Relaxed structures from a DFT study of Ni(EtCp)2 adsorbed on Ni/Si-terminated NiSi(111) precovered with 3.9 I per nm²

They can include metastable forms and reference structures, such as a clean host or a free molecule. Learned potentials proposed many of the starting structures, and made any amorphous part.

A slab (C14H18I6Ni57Si64), relaxed in rev-vdW-DF2 with the first 68 atoms held:
159
Lattice="12.7812 0 0 -2.3901 12.0786 0 0 0 30" pbc="T T F"
Si 12.391 1.375 6
Si 5.402 4.395 6
Si 11.195 7.415 6
Si 4.207 10.434 6
Ni 7.761 0.351 6.214
Ni 0.773 3.371 6.214
Ni 6.566 6.391 6.214
Ni -0.422 9.41 6.214
Si 2.795 2.331 6.349
Si 8.588 5.351 6.349
Si 1.6 8.37 6.349
Si 7.393 11.39 6.349
Si 8.068 2.721 6.425
Si 1.08 5.741 6.425
Si 6.873 8.76 6.425
Si -0.115 11.78 6.425
Ni 10.09 1.681 6.56
Ni 3.102 4.701 6.56
Ni 8.895 7.721 6.56
Ni 1.907 10.74 6.56
Si 5.46 0.657 6.774
Si 11.253 3.677 6.774
Si 4.265 6.697 6.774
Si 10.058 9.716 6.774
Ni 4.741 2.824 7.511
Ni 10.534 5.844 7.511
Ni 3.546 8.863 7.511
Ni 9.339 11.883 7.511
Ni 1.213 1.257 7.78
Ni 7.007 4.277 7.78
Ni 0.018 7.296 7.78
Ni 5.811 10.316 7.78
Si 7.483 0.404 8.517
Si 0.494 3.424 8.517
Si 6.288 6.443 8.517
Si -0.701 9.463 8.517
Ni 8.646 2.4 8.731
Ni 1.658 5.42 8.731
Ni 7.451 8.439 8.731
Ni 0.463 11.459 8.731
Si 10.668 1.36 8.866
Si 3.16 1.75 8.942
Si 3.68 4.379 8.866
Si 8.953 4.77 8.942
Si 9.473 7.399 8.866
Si 1.965 7.789 8.942
Si 2.485 10.419 8.866
Si 7.758 10.809 8.942
Ni 5.182 0.71 9.077
Ni 10.975 3.73 9.077
Ni 3.987 6.749 9.077
Ni 9.78 9.769 9.077
Si 6.345 2.706 9.291
Si -0.643 5.725 9.291
Si 5.15 8.745 9.291
Si -1.838 11.765 9.291
Ni -0.167 1.853 10.028
Ni 5.627 4.873 10.028
Ni -1.362 7.892 10.028
Ni 4.432 10.912 10.028
Ni 9.087 0.286 10.296
Ni 2.099 3.305 10.296
Ni 7.892 6.325 10.296
Ni 0.903 9.345 10.296
Si 8.368 2.453 11.033
Si 1.38 5.472 11.033
Si 7.173 8.492 11.033
Si 0.185 11.512 11.033
Ni 9.546 4.471 11.242
Ni 2.555 7.477 11.194
Ni 3.73 1.445 11.258
Ni 8.317 10.505 11.254
Si 5.758 0.387 11.388
Si 11.574 3.41 11.412
Si 4.57 6.415 11.422
Si 9.832 6.847 11.414
Si 10.351 9.443 11.43
Si 2.865 9.829 11.435
Si 11.024 0.788 11.455
Si 4.054 3.797 11.462
Ni -2.144 11.782 11.541
Ni 6.085 2.74 11.58
Ni -0.901 5.78 11.607
Ni 4.871 8.762 11.551
Si 7.243 4.752 11.747
Si 1.419 1.726 11.827
Si 0.277 7.76 11.786
Si 6.025 10.79 11.78
Ni 7.656 0.941 12.633
Ni 0.724 3.93 12.631
Ni 6.418 6.98 12.724
Ni -0.551 9.963 12.737
Ni 9.928 2.344 12.803
Ni 2.985 5.378 12.844
Ni 1.734 11.355 12.765
Ni 8.754 8.408 12.86
Si 3.502 1.349 13.628
Si 9.157 4.38 13.59
Ni 10.295 6.456 13.595
Si 2.279 7.453 13.556
Ni 3.37 9.525 13.649
Ni 11.524 0.464 13.675
Ni 4.643 3.405 13.691
Si 7.969 10.486 13.65
Ni 6.832 4.706 13.9
Si 5.42 8.624 13.899
Si -1.583 11.617 13.865
Si 3.617 11.873 13.909
Si 11.863 2.793 13.976
Si -0.674 5.239 14.029
Ni -0.095 7.614 13.978
Ni 5.633 10.832 13.962
Ni 1.131 1.732 14.08
Si 6.693 2.434 14.135
Si 4.825 5.737 14.144
Si 10.676 8.74 14.065
Si 2.459 3.614 14.173
Si 8.135 6.61 14.225
Si 9.3 0.687 14.307
Si 1.167 9.633 14.275
C 7.438 2.159 15.98
C 8.765 1.362 16.082
H 7.558 3.204 16.309
I 0.044 6.423 16.306
H 9.615 2.001 16.385
I 10.309 9.719 16.433
I 1.743 2.843 16.547
I 4.208 6.539 16.518
H 7.459 10.867 16.47
I 8.09 6.51 16.732
I 1.318 10.329 16.696
C 6.476 1.373 16.826
H 5.406 1.596 16.851
C 8.456 0.263 17.075
C 7.037 0.1 17.166
C 7.084 11.299 17.42
H 4.104 11.29 17.483
H 5.801 9.578 17.797
H 7.968 11.789 17.867
C 6.584 10.162 18.305
H 6.114 4.435 18.403
Ni 7.55 1.393 18.514
H 7.406 9.471 18.54
H 4.272 2.703 18.78
H 8.824 3.894 19.035
H 3.761 4.364 19.144
H 6.169 10.542 19.25
C 5.889 4.025 19.403
C 8.313 3.065 19.521
C 4.438 3.556 19.455
C 6.899 2.968 19.745
H 9.975 1.617 19.951
C 8.916 1.864 20
H 6.025 4.872 20.102
C 6.653 1.726 20.43
H 4.149 3.246 20.47
C 7.889 1.047 20.584
H 5.68 1.357 20.742
H 8.034 0.074 21.046

A slab (C14H18I6Ni57Si64), relaxed in rev-vdW-DF2 with the first 68 atoms held:
159
Lattice="12.7812 0 0 -2.3901 12.0786 0 0 0 30" pbc="T T F"
Si 12.391 1.375 6
Si 5.402 4.395 6
Si 11.195 7.415 6
Si 4.207 10.434 6
Ni 7.761 0.351 6.214
Ni 0.773 3.371 6.214
Ni 6.566 6.391 6.214
Ni -0.422 9.41 6.214
Si 2.795 2.331 6.349
Si 8.588 5.351 6.349
Si 1.6 8.37 6.349
Si 7.393 11.39 6.349
Si 8.068 2.721 6.425
Si 1.08 5.741 6.425
Si 6.873 8.76 6.425
Si -0.115 11.78 6.425
Ni 10.09 1.681 6.56
Ni 3.102 4.701 6.56
Ni 8.895 7.721 6.56
Ni 1.907 10.74 6.56
Si 5.46 0.657 6.774
Si 11.253 3.677 6.774
Si 4.265 6.697 6.774
Si 10.058 9.716 6.774
Ni 4.741 2.824 7.511
Ni 10.534 5.844 7.511
Ni 3.546 8.863 7.511
Ni 9.339 11.883 7.511
Ni 1.213 1.257 7.78
Ni 7.007 4.277 7.78
Ni 0.018 7.296 7.78
Ni 5.811 10.316 7.78
Si 7.483 0.404 8.517
Si 0.494 3.424 8.517
Si 6.288 6.443 8.517
Si -0.701 9.463 8.517
Ni 8.646 2.4 8.731
Ni 1.658 5.42 8.731
Ni 7.451 8.439 8.731
Ni 0.463 11.459 8.731
Si 10.668 1.36 8.866
Si 3.16 1.75 8.942
Si 3.68 4.379 8.866
Si 8.953 4.77 8.942
Si 9.473 7.399 8.866
Si 1.965 7.789 8.942
Si 2.485 10.419 8.866
Si 7.758 10.809 8.942
Ni 5.182 0.71 9.077
Ni 10.975 3.73 9.077
Ni 3.987 6.749 9.077
Ni 9.78 9.769 9.077
Si 6.345 2.706 9.291
Si -0.643 5.725 9.291
Si 5.15 8.745 9.291
Si -1.838 11.765 9.291
Ni -0.167 1.853 10.028
Ni 5.627 4.873 10.028
Ni -1.362 7.892 10.028
Ni 4.432 10.912 10.028
Ni 9.087 0.286 10.296
Ni 2.099 3.305 10.296
Ni 7.892 6.325 10.296
Ni 0.903 9.345 10.296
Si 8.368 2.453 11.033
Si 1.38 5.472 11.033
Si 7.173 8.492 11.033
Si 0.185 11.512 11.033
Ni 9.536 4.474 11.237
Ni 2.549 7.479 11.203
Ni 3.737 1.448 11.262
Ni 8.322 10.503 11.264
Si 5.777 0.389 11.419
Si 11.028 0.791 11.444
Si 11.555 3.408 11.411
Si 4.034 3.825 11.406
Si 4.568 6.428 11.421
Si 9.837 6.834 11.423
Si 10.356 9.437 11.412
Si 2.851 9.844 11.443
Ni 6.071 2.763 11.597
Ni -0.906 5.783 11.609
Ni 4.856 8.775 11.555
Ni -2.13 11.785 11.563
Si 1.418 1.725 11.801
Si 7.242 4.754 11.801
Si 0.268 7.763 11.79
Si 6.023 10.787 11.777
Ni 7.703 0.925 12.627
Ni 0.688 3.934 12.623
Ni -0.481 9.955 12.601
Ni 6.427 6.949 12.749
Ni 9.935 2.349 12.81
Ni 2.955 5.384 12.849
Ni 8.741 8.384 12.822
Ni 1.769 11.39 12.79
Ni 11.54 0.434 13.64
Si 3.388 1.322 13.622
Ni 4.483 3.429 13.589
Si 9.202 4.398 13.595
Ni 10.287 6.492 13.626
Si 2.291 7.478 13.562
Ni 3.379 9.544 13.669
Si 7.983 10.445 13.656
Si 5.423 8.599 13.893
Si -1.692 11.424 13.946
Ni 1.063 1.622 14.016
Si 6.321 2.244 13.991
Si 11.852 2.781 13.982
Ni 6.841 4.597 14.006
Si -0.697 5.244 14.022
Ni -0.129 7.697 13.992
Si 10.668 8.884 13.981
Ni 5.663 10.795 13.972
Si 3.672 11.888 14.02
Si 4.837 5.745 14.092
Si 2.34 3.579 14.174
Si 9.358 0.63 14.266
Si 8.119 6.617 14.277
Si 1.16 9.675 14.251
C 9.312 0.955 16.206
H 8.946 1.986 16.317
I 0.104 6.495 16.274
I 6.734 3.506 16.414
I 4.296 6.598 16.485
I 1.79 2.967 16.608
I 8.287 7.231 16.728
I 1.071 10.425 16.673
H 11.493 1.342 16.79
C 10.625 0.687 16.868
H 9.9 10.156 16.903
H 5.003 11.954 16.863
C 6.092 11.999 16.9
H 10.453 3.474 17.383
C 6.925 10.955 17.384
C 8.288 11.434 17.376
H 0.598 0.195 17.697
H 6.599 9.97 17.718
C 9.504 10.673 17.8
H 10.691 5.037 18.178
C 10.613 3.956 18.359
C -2.174 11.531 18.414
H 9.201 9.873 18.494
Ni 9.519 0.416 18.655
H -1.326 10.899 18.708
H 11.581 3.609 18.753
H 8.511 3.984 18.865
C 9.46 3.658 19.319
H 10.245 12.063 19.305
H 7.155 1.789 19.469
C 8.133 1.465 19.82
C 9.327 2.228 19.751
H 9.587 4.269 20.232
C 10.374 1.391 20.296
C 8.43 0.189 20.435
H 11.422 1.676 20.37
H 5.324 11.466 20.604
C 9.808 0.167 20.766
H 7.958 11.421 21.223

A slab (C14H18I6Ni57Si64), relaxed in rev-vdW-DF2 with the first 68 atoms held:
159
Lattice="12.7812 0 0 -2.3901 12.0786 0 0 0 30" pbc="T T F"
Si 12.391 1.375 6
Si 5.402 4.395 6
Si 11.195 7.415 6
Si 4.207 10.434 6
Ni 7.761 0.351 6.214
Ni 0.773 3.371 6.214
Ni 6.566 6.391 6.214
Ni -0.422 9.41 6.214
Si 2.795 2.331 6.349
Si 8.588 5.351 6.349
Si 1.6 8.37 6.349
Si 7.393 11.39 6.349
Si 8.068 2.721 6.425
Si 1.08 5.741 6.425
Si 6.873 8.76 6.425
Si -0.115 11.78 6.425
Ni 10.09 1.681 6.56
Ni 3.102 4.701 6.56
Ni 8.895 7.721 6.56
Ni 1.907 10.74 6.56
Si 5.46 0.657 6.774
Si 11.253 3.677 6.774
Si 4.265 6.697 6.774
Si 10.058 9.716 6.774
Ni 4.741 2.824 7.511
Ni 10.534 5.844 7.511
Ni 3.546 8.863 7.511
Ni 9.339 11.883 7.511
Ni 1.213 1.257 7.78
Ni 7.007 4.277 7.78
Ni 0.018 7.296 7.78
Ni 5.811 10.316 7.78
Si 7.483 0.404 8.517
Si 0.494 3.424 8.517
Si 6.288 6.443 8.517
Si -0.701 9.463 8.517
Ni 8.646 2.4 8.731
Ni 1.658 5.42 8.731
Ni 7.451 8.439 8.731
Ni 0.463 11.459 8.731
Si 10.668 1.36 8.866
Si 3.16 1.75 8.942
Si 3.68 4.379 8.866
Si 8.953 4.77 8.942
Si 9.473 7.399 8.866
Si 1.965 7.789 8.942
Si 2.485 10.419 8.866
Si 7.758 10.809 8.942
Ni 5.182 0.71 9.077
Ni 10.975 3.73 9.077
Ni 3.987 6.749 9.077
Ni 9.78 9.769 9.077
Si 6.345 2.706 9.291
Si -0.643 5.725 9.291
Si 5.15 8.745 9.291
Si -1.838 11.765 9.291
Ni -0.167 1.853 10.028
Ni 5.627 4.873 10.028
Ni -1.362 7.892 10.028
Ni 4.432 10.912 10.028
Ni 9.087 0.286 10.296
Ni 2.099 3.305 10.296
Ni 7.892 6.325 10.296
Ni 0.903 9.345 10.296
Si 8.368 2.453 11.033
Si 1.38 5.472 11.033
Si 7.173 8.492 11.033
Si 0.185 11.512 11.033
Ni 3.752 1.452 11.22
Ni 9.542 4.456 11.223
Ni 2.531 7.467 11.229
Ni 8.327 10.52 11.295
Si 5.76 0.382 11.39
Si 11.026 0.799 11.422
Si 11.568 3.395 11.439
Si 4.561 6.414 11.42
Si 9.836 6.831 11.443
Si 10.355 9.451 11.409
Si 2.854 9.835 11.427
Si 4.058 3.792 11.466
Ni -0.939 5.733 11.528
Ni 6.085 2.742 11.583
Ni 4.861 8.756 11.553
Ni -2.102 11.824 11.636
Si 7.264 4.739 11.743
Si 1.471 1.725 11.784
Si 0.221 7.764 11.821
Si 6.018 10.794 11.764
Ni 7.654 0.93 12.615
Ni -0.503 9.969 12.621
Ni 0.675 3.905 12.747
Ni 6.439 6.976 12.705
Ni 9.945 2.341 12.844
Ni 2.981 5.328 12.846
Ni 8.73 8.383 12.819
Ni 1.734 11.39 12.788
Ni 11.422 0.395 13.63
Si 3.549 1.4 13.586
Si 9.209 4.405 13.595
Ni 10.375 6.489 13.631
Si 2.222 7.392 13.584
Ni 3.378 9.495 13.628
Ni 4.644 3.433 13.704
Si 7.905 10.424 13.673
Si -0.34 5.579 13.845
Ni 6.88 4.711 13.898
Si 5.441 8.59 13.93
Ni 5.599 10.792 13.943
Si 3.62 11.864 13.928
Ni 1.119 1.548 13.979
Si 10.645 8.837 13.983
Si -1.925 11.263 14.041
Si 6.697 2.443 14.1
Si 11.875 2.665 14.062
Si 4.877 5.726 14.05
Ni -0.11 7.779 14.063
Si 8.178 6.611 14.247
Si 1.214 9.652 14.171
Si 9.24 0.648 14.312
Si 2.41 3.559 14.286
C 7.401 2.157 15.954
C 8.629 1.223 16.094
I 1.327 0.347 16.299
H 7.636 3.191 16.253
I 4.62 7.121 16.313
I 11.425 3.685 16.434
H 9.509 1.772 16.472
H 6.832 10.484 16.489
I 0.547 8.871 16.554
I 8.454 7.011 16.728
C 6.345 1.511 16.804
H 5.315 1.876 16.821
I 2.503 4.049 16.761
C 6.738 0.177 17.149
C 8.169 0.153 17.061
C 6.655 11.069 17.418
H 3.693 11.449 17.481
H 7.651 11.447 17.713
H 5.136 9.695 18.165
Ni 7.391 1.419 18.486
C 6.091 10.138 18.487
H 6.786 9.309 18.681
H 4.165 0.988 18.911
H 7.18 4.186 19.007
H 4.658 3.439 19.318
H 9.593 3 19.354
H 5.912 10.674 19.43
C 7.364 3.231 19.498
C 8.631 2.611 19.678
C 3.971 1.463 19.885
H 2.91 1.751 19.911
C 6.343 2.374 20.06
C 4.874 2.682 20.089
C 8.4 1.351 20.325
H 9.168 0.627 20.591
C 7.002 1.23 20.597
H 4.13 0.705 20.665
H 6.522 0.382 21.078
H 4.631 3.157 21.058

A slab (C14H18I6Ni57Si64), relaxed in rev-vdW-DF2 with the first 68 atoms held:
159
Lattice="12.7812 0 0 -2.3901 12.0786 0 0 0 30" pbc="T T F"
Si 12.391 1.375 6
Si 5.402 4.395 6
Si 11.195 7.415 6
Si 4.207 10.434 6
Ni 7.761 0.351 6.214
Ni 0.773 3.371 6.214
Ni 6.566 6.391 6.214
Ni -0.422 9.41 6.214
Si 2.795 2.331 6.349
Si 8.588 5.351 6.349
Si 1.6 8.37 6.349
Si 7.393 11.39 6.349
Si 8.068 2.721 6.425
Si 1.08 5.741 6.425
Si 6.873 8.76 6.425
Si -0.115 11.78 6.425
Ni 10.09 1.681 6.56
Ni 3.102 4.701 6.56
Ni 8.895 7.721 6.56
Ni 1.907 10.74 6.56
Si 5.46 0.657 6.774
Si 11.253 3.677 6.774
Si 4.265 6.697 6.774
Si 10.058 9.716 6.774
Ni 4.741 2.824 7.511
Ni 10.534 5.844 7.511
Ni 3.546 8.863 7.511
Ni 9.339 11.883 7.511
Ni 1.213 1.257 7.78
Ni 7.007 4.277 7.78
Ni 0.018 7.296 7.78
Ni 5.811 10.316 7.78
Si 7.483 0.404 8.517
Si 0.494 3.424 8.517
Si 6.288 6.443 8.517
Si -0.701 9.463 8.517
Ni 8.646 2.4 8.731
Ni 1.658 5.42 8.731
Ni 7.451 8.439 8.731
Ni 0.463 11.459 8.731
Si 10.668 1.36 8.866
Si 3.16 1.75 8.942
Si 3.68 4.379 8.866
Si 8.953 4.77 8.942
Si 9.473 7.399 8.866
Si 1.965 7.789 8.942
Si 2.485 10.419 8.866
Si 7.758 10.809 8.942
Ni 5.182 0.71 9.077
Ni 10.975 3.73 9.077
Ni 3.987 6.749 9.077
Ni 9.78 9.769 9.077
Si 6.345 2.706 9.291
Si -0.643 5.725 9.291
Si 5.15 8.745 9.291
Si -1.838 11.765 9.291
Ni -0.167 1.853 10.028
Ni 5.627 4.873 10.028
Ni -1.362 7.892 10.028
Ni 4.432 10.912 10.028
Ni 9.087 0.286 10.296
Ni 2.099 3.305 10.296
Ni 7.892 6.325 10.296
Ni 0.903 9.345 10.296
Si 8.368 2.453 11.033
Si 1.38 5.472 11.033
Si 7.173 8.492 11.033
Si 0.185 11.512 11.033
Ni 9.538 4.46 11.2
Ni 8.319 10.495 11.24
Ni 3.742 1.453 11.255
Ni 2.53 7.483 11.254
Si 5.766 0.385 11.419
Si 11.02 0.806 11.44
Si 11.561 3.407 11.415
Si 4.039 3.823 11.417
Si 4.56 6.419 11.431
Si 9.841 6.823 11.45
Si 10.367 9.441 11.407
Si 2.84 9.848 11.45
Ni 4.844 8.759 11.542
Ni 6.08 2.758 11.603
Ni -0.929 5.756 11.552
Ni -2.134 11.802 11.557
Si 1.44 1.72 11.757
Si 7.259 4.745 11.796
Si 0.242 7.76 11.773
Si 6.005 10.792 11.82
Ni 7.688 0.925 12.632
Ni -0.474 9.973 12.608
Ni 0.636 3.933 12.727
Ni 6.442 6.957 12.739
Ni 8.75 8.384 12.794
Ni 1.753 11.39 12.824
Ni 9.966 2.398 12.852
Ni 2.956 5.364 12.86
Ni 11.532 0.442 13.639
Si 3.35 1.338 13.61
Ni 4.496 3.425 13.604
Si 9.283 4.473 13.561
Si 2.184 7.436 13.648
Si 8.028 10.429 13.604
Ni 10.362 6.539 13.666
Ni 3.35 9.512 13.661
Ni 1.028 1.624 13.928
Si -0.397 5.569 13.889
Si 5.412 8.602 13.88
Si -1.708 11.442 13.889
Si 6.326 2.242 14.031
Ni 6.902 4.629 14.001
Si 4.877 5.717 14.043
Ni -0.144 7.777 13.956
Si 10.659 8.916 13.986
Si 3.663 11.861 13.993
Si 11.824 2.748 14.149
Ni 5.696 10.801 14.069
Si 9.384 0.631 14.171
Si 2.336 3.556 14.25
Si 8.163 6.657 14.282
Si 1.14 9.685 14.326
I 7.064 3.464 16.331
C 0.959 10.106 16.292
H 3.762 0.291 16.411
I 4.562 6.893 16.394
H -0.661 7.522 16.401
I 11.275 3.399 16.593
C 0.664 11.552 16.565
I 6.408 11.912 16.56
H 1.123 0.614 16.749
I 8.404 7.367 16.714
H 1.93 9.767 16.687
C -0.737 11.741 16.743
I 2.393 3.671 16.777
C -0.231 9.493 16.999
C -1.296 10.441 17.021
H 1.695 7.402 17.193
H 10.441 10.222 17.246
C -0.382 8.05 17.341
C 0.863 7.378 17.912
H -1.251 7.925 18.008
H 3.293 12.009 17.996
H 0.657 6.321 18.13
Ni -0.024 11.032 18.457
H 6.58 1.283 18.705
H 4.152 1.815 18.772
H 1.201 7.868 18.838
C 5.859 0.487 18.93
C 4.565 1.076 19.48
H 3.942 11.878 19.647
C 3.509 0.066 19.807
H 1.661 1.353 19.925
C 2.111 0.369 20.043
H 2.23 10.192 19.953
C 1.296 10.742 20.032
C 0.014 10.188 20.343
H 4.78 1.644 20.405
C -0.948 11.256 20.386
H -0.198 9.138 20.532
H -2.012 11.146 20.581

A slab (C14H18I6Ni57Si64, net moment 1.4 μB), relaxed in rev-vdW-DF2 with the first 68 atoms held:
159
Lattice="12.7812 0 0 -2.3901 12.0786 0 0 0 30" pbc="T T F"
Si 12.391 1.375 6
Si 5.402 4.395 6
Si 11.195 7.415 6
Si 4.207 10.434 6
Ni 7.761 0.351 6.214
Ni 0.773 3.371 6.214
Ni 6.566 6.391 6.214
Ni -0.422 9.41 6.214
Si 2.795 2.331 6.349
Si 8.588 5.351 6.349
Si 1.6 8.37 6.349
Si 7.393 11.39 6.349
Si 8.068 2.721 6.425
Si 1.08 5.741 6.425
Si 6.873 8.76 6.425
Si -0.115 11.78 6.425
Ni 10.09 1.681 6.56
Ni 3.102 4.701 6.56
Ni 8.895 7.721 6.56
Ni 1.907 10.74 6.56
Si 5.46 0.657 6.774
Si 11.253 3.677 6.774
Si 4.265 6.697 6.774
Si 10.058 9.716 6.774
Ni 4.741 2.824 7.511
Ni 10.534 5.844 7.511
Ni 3.546 8.863 7.511
Ni 9.339 11.883 7.511
Ni 1.213 1.257 7.78
Ni 7.007 4.277 7.78
Ni 0.018 7.296 7.78
Ni 5.811 10.316 7.78
Si 7.483 0.404 8.517
Si 0.494 3.424 8.517
Si 6.288 6.443 8.517
Si -0.701 9.463 8.517
Ni 8.646 2.4 8.731
Ni 1.658 5.42 8.731
Ni 7.451 8.439 8.731
Ni 0.463 11.459 8.731
Si 10.668 1.36 8.866
Si 3.16 1.75 8.942
Si 3.68 4.379 8.866
Si 8.953 4.77 8.942
Si 9.473 7.399 8.866
Si 1.965 7.789 8.942
Si 2.485 10.419 8.866
Si 7.758 10.809 8.942
Ni 5.182 0.71 9.077
Ni 10.975 3.73 9.077
Ni 3.987 6.749 9.077
Ni 9.78 9.769 9.077
Si 6.345 2.706 9.291
Si -0.643 5.725 9.291
Si 5.15 8.745 9.291
Si -1.838 11.765 9.291
Ni -0.167 1.853 10.028
Ni 5.627 4.873 10.028
Ni -1.362 7.892 10.028
Ni 4.432 10.912 10.028
Ni 9.087 0.286 10.296
Ni 2.099 3.305 10.296
Ni 7.892 6.325 10.296
Ni 0.903 9.345 10.296
Si 8.368 2.453 11.033
Si 1.38 5.472 11.033
Si 7.173 8.492 11.033
Si 0.185 11.512 11.033
Ni 9.511 4.456 11.238
Ni 8.336 10.501 11.212
Ni 3.73 1.442 11.254
Ni 2.542 7.492 11.275
Si 5.759 0.374 11.429
Si 11.55 3.399 11.407
Si 4.043 3.806 11.436
Si 4.564 6.419 11.41
Si 10.353 9.433 11.415
Si 2.849 9.854 11.401
Si 11.031 0.786 11.461
Ni 6.041 2.713 11.535
Si 9.827 6.834 11.469
Ni -0.942 5.756 11.578
Ni 4.881 8.79 11.598
Ni -2.128 11.798 11.58
Si 1.443 1.711 11.77
Si 7.205 4.747 11.817
Si 0.237 7.752 11.771
Si 6.055 10.786 11.8
Ni 0.711 3.904 12.576
Ni 6.485 6.963 12.62
Ni -0.495 9.947 12.578
Ni 7.629 0.909 12.736
Ni 9.947 2.358 12.798
Ni 2.943 5.336 12.809
Ni 1.772 11.389 12.828
Ni 8.752 8.435 12.855
Ni 4.537 3.447 13.643
Si 9.229 4.4 13.612
Ni 3.296 9.446 13.592
Si 8.056 10.512 13.582
Ni 11.52 0.491 13.692
Si 3.392 1.34 13.652
Ni 10.334 6.505 13.695
Si 2.168 7.351 13.651
Ni 1.053 1.617 13.95
Si 6.594 2.551 13.861
Si 11.881 2.849 14.007
Si -0.524 5.36 13.958
Si 4.837 5.822 13.981
Ni -0.154 7.642 13.958
Si 5.145 8.296 14.012
Si 10.696 8.895 14.027
Ni 5.689 10.681 14.005
Si -1.717 11.427 13.958
Ni 6.869 4.756 14.054
Si 3.655 11.743 14.081
Si 2.333 3.57 14.225
Si 8.166 6.658 14.169
Si 1.131 9.604 14.186
Si 9.322 0.655 14.293
I 5.961 9.562 16.343
I 5.514 0.655 16.43
I 7.386 5.779 16.53
H 9.067 8.684 16.616
I 0.689 9.659 16.646
I 9.339 1.531 16.68
I 1.895 3.97 16.679
H -2.276 11.511 16.854
C 9.812 8.68 17.409
H 8.865 11.294 17.43
H 10.278 6.505 17.663
C 9.917 11.25 17.758
C 10.426 7.534 17.984
C 10.267 9.845 18.114
H 12.292 1.211 18.482
C 12.577 0.212 18.841
H 6.513 7.785 18.968
H 0.863 0.248 19.107
C -1.509 7.976 19.052
C -1.601 9.396 19.126
Ni 9.272 8.514 19.488
H 7.377 5.38 19.599
H -0.901 7.339 19.69
H 7.078 10.319 19.719
H 9.887 5.237 19.773
C 7.184 8.078 19.772
H -1.087 10.032 19.843
H 9.61 12.077 19.755
C 7.485 9.414 20.167
C 7.892 5.684 20.525
H 9.105 3.882 20.617
C 9.243 4.972 20.624
C 7.954 7.18 20.575
C 8.425 9.352 21.247
H 7.243 5.345 21.354
H 9.776 5.237 21.549
C 8.719 7.982 21.491
H 8.863 10.204 21.762
H 9.42 7.606 22.233
